Crystal	Symmetry	System	Theory	Remark	CQ(⁹¹Zr) [MHz]	EFG asymmetry (Vxx − Vyy)/Vzz	Integrated spin magnetization in the atom's Voronoi volume [electrons]	l = 0 projected spin population in the atom's PAW sphere [electrons]	d-projected spin magnetization within the atom's PAW sphere [electrons]	f-projected spin magnetization within the atom's PAW sphere [electrons]
monoclinic ZrO2	P21/c	Al on Zr's site next to C on O's site, charge 0, spin 1/2, on the O site with 3 Zr at a mean 2.09 Å, about C1 symmetry, nucleus: Zr with 7 O at 2.06 to 2.29 Å and 1 C at 2.78 Å, 2.78 Å from the atom with the most spin	hybrid DFT (HSE06)	this charge is never the stable one	-27.4	0.43	0.043	0.001	0.025	0.001